Computed values

PBEsol run on YH3O3 (space group P63, no. 173), substitutional scandium impurity at the yttrium site, substituted fraction x = 1/4 finished: unit-cell edge length a = 6.220 Å, lattice parameter c = 3.398 Å, average distance from the dopant site to its 12 nearest neighbors = 2.367 Å, ΔV_atom/V_atom = -2.082 %
PBEsol run on TiMo3C2Si2 (space group P3m1), Fe substituting for Mo (site 2 of 3), 16.7% Fe finished: unit-cell edge length a = 3.050 Å, lattice parameter c = 12.09 Å, average distance from the dopant site to its 3 nearest neighbors = 1.890 Å, ΔV_atom/V_atom = -2.928 %